Computed values

When a Ga atom (bonded to 4 O; 3.54 Å from the defect) at an O vacancy holding one H (charge -1; as H on metal; the missing O was bonded to 4 Zn; nearest metals Zn at 1.6 Å, Zn at 1.8 Å, Zn at 1.8 Å, Zn at 2.3 Å and Zn at 3.1 Å) in amorphous In-Ga-Zn oxide (In:Ga:Zn = 1:3:6) is calculated with LAK on r²SCAN geometries (remark: such values missed their lab check; a learned potential made the glass; metals trap two of the electrons, and in HSE06 such forms are almost never as stable as charge +1), the C_Q(⁷¹Ga) is -7.2 MHz. When an O atom (bonded to 3 In and 1 Zn at 2.10 to 2.20 Å) in amorphous oxide with a metal composition of In:Ga:Zn = 10:1:1 (non-defective cell, melt-quench realization 7) is calculated with HSE06 on r²SCAN geometries (remark: such values missed their lab check; a learned potential made the glass), the ¹⁷O QCC (C_Q) is 3.30 MHz. When AlMe2(OiPr) adsorbed on Ge(100)-(2×1), with one OH and one H on each dimer, and every OH on the same side of the row (molecular adsorption, coverage 0.78 nm⁻²) is calculated with RPBE-D3//r²SCAN+rVV10 (remark: not checked against measurements; counts from the monomer, though the vapour can be largely dimers), the adsorption energy (negative if bound) is -1.58 eV. We ran LAK on r²SCAN geometries on an O atom (bonded to 1 In and 2 Ga; 2.34 Å from the defect) at an O vacancy holding one H (charge -1; as H on metal; the missing O was bonded to 2 In and 1 Ga; nearest metals In at 1.6 Å, Ga at 1.8 Å, In at 2.5 Å, Ga at 3.1 Å and Ga at 3.3 Å) in amorphous In-Ga oxide (In:Ga = 1:2) (remark: such values missed their lab check; a learned potential made the glass; metals trap two of the electrons, and in HSE06 such forms are almost never as stable as charge +1) and found that its ¹⁷O QCC (C_Q) is 5.64 MHz. We ran ωB97M-V//r²SCAN+rVV10 on the reaction Mg* + 2 F* + 2 NH3(g) → Mg vacancy + Mg(NH2)2(g) + 2 HF(g) at a top Mg atom (originally bonded to 5 F) on (110) MgF2 surface (surface area of 1.58 nm² per cell) (remark: r2SCAN+rVV10 missed its lab check on which materials etch) and found that its energy of the overall reaction per atom removed is 8.54 eV. When SiH2Cl2 adsorbed on bare WC(0001), ending in W (coverage 1.14 per nm², reacted: split into SiH2 (on W) and 2 × Cl (on W), 2 Si-Cl bonds opened) is calculated with rev-vdW-DF2 (remark: the same calculation in r2SCAN+rVV10 missed its lab check; other products may be lower), the adsorption energy of the reacted state relative to the gas-phase molecule (negative if exothermic) is -4.43 eV. When an In atom (bonded to 5 O; 3.33 Å from the defect) at interstitial H (charge +1; as a hydroxyl; nearest metals In at 2.5 Å, In at 2.6 Å, In at 2.7 Å, In at 2.8 Å and Zn at 2.9 Å) in amorphous indium zinc oxide with an atomic In:Zn ratio of 5:1 is calculated with r2SCAN (remark: not checked against measurements; a learned potential made the glass; without the cell's charged background, about 0.2 eV higher per unit of positive charge; with the core hole its sign may differ), the initial-state indium 1s core-electron binding energy minus its mean value in the film without defects is -0.07 eV and the In 1s binding energy shift without final-state effects, relative to the same atom in the absence of the defect is 0.15 eV. We ran HSE06 on r²SCAN geometries on a Zn atom (bonded to 4 O at 1.90 to 2.10 Å) in amorphous In-Zn oxide (In:Zn = 1:5) (defect-free, quenched sample 6) (remark: such values missed their lab check; a learned potential made the glass) and found that its QCC C_Q for Zn-67 is -25.3 MHz. When an individual In atom on an uncovered TaC(100) substrate is calculated with r²SCAN+rVV10 in VASP (remark: this method missed its lab check on barriers), the surface migration energy by the hopping mechanism, easiest direction is 0.189 eV. When an extra Pt atom in amorphous Al2O3 (charge +3, Fermi level at mid-gap, mean over cells' lowest sites) is calculated with r²SCAN+rVV10 on r²SCAN geometries (remark: not checked against measurements; a learned potential made the glass), the insertion energy relative to bulk Pt is 6.19 eV and the solution energy relative to a free Pt atom is 0.08 eV. When 180° domain wall on (010) in ferroelectric orthorhombic Pca2_1 ZrO2 with N substituted for O at the wall (tetragonal mode preserved across the wall, polar layers in registry, charge state -1, defect at (0.25, 0.75, 0.25) in the nonpolar parent cell, 3-fold coordinated O site, one defect per 54 Å² of wall) is calculated with LDA on r²SCAN+rVV10 geometries (remark: not checked against measurements; uncorrected for its images' field, which can attract the wall), the defect energy offset between the two domains, magnitude is 0.002 eV. We ran r²SCAN+rVV10//rev-vdW-DF2 on CH2CHN(CH2)CH2(ads) on Ni2Al3(10-11) with Al termination (remark: the same calculation in rev-vdW-DF2 missed its lab check) and found that its ΔE_form with CH4, NH3 and H2 gases as the energy reference is 3.40 eV. When the etch step *La + *OH + HF(g) → *La-F + H2O(g) (HF turning OH into H2O) on hydroxylated hexagonal La2O3(0001), with 10.0 OH per nm² (simulation cell of 1.20 nm²) is calculated with RPBE//r²SCAN+rVV10 (remark: not checked against measurements; a better way to the gas may need less; a higher saddle may lie on the way; the saddle covers only a later part of the step; the surface has many forms, and lower ones may exist; the surface is metastable, as it has a lower form), the effective barrier (largest energy rise from an earlier to a later state along the pathway, including desorption) is 0.38 eV. We ran optB88-vdW on rev-vdW-DF2 geometries on an ordered monolayer of the phosphonic acid C6H6F9O3P (R-PO(OH)2 → RPO3H* + H*, R = 1H,1H,2H,2H-perfluorohexyl, H* on a surface anion) on uncovered (10-10) surface of hexagonal wurtzite-type ZnO (grafting density 2.39 molecules/nm², 2 per simulation cell) (remark: not checked against measurements) and found that its reaction energy per molecule relative to the uncoated surface and gas-phase molecules (negative = favorable) is -4.07 eV. When the surface step SiF* + H* → HF* + Si* over Co/Si-terminated CoSi2(110) is calculated with rev-vdW-DF2, the r(F···Si) of the scissile bond in the transition structure is 1.95 Å, the d(F–H) at the transition state for the incipient bond is 1.13 Å, the modulus of the imaginary harmonic frequency of the transition structure on a rigid slab is 916 cm-1, the q_Bader(ads) at the TS is 0.23 e and the ZPE(TS) − ZPE(reactant state) is -0.09 eV. When the reaction Ru(Me-amd)2(CO)2* → Ru(Me-amd)2(CO)* + CO* on Ru(0001) precovered with 23.9 B per nm² (1.59 nm² cell, Me-amd: N,N'-dimethylacetamidinate) is calculated with rev-vdW-DF2 (remark: this method missed its lab check on clean surfaces' barriers; the barrier may be too high, as the path starts above the reactants' lowest state; the surface itself rearranges; the search may have missed a lower arrangement of the layer; the clean surface was searched harder than the layer; it binds differently on the clean surface), the change in apparent activation energy relative to the clean surface, both measured from the gas phase is 4.47 eV.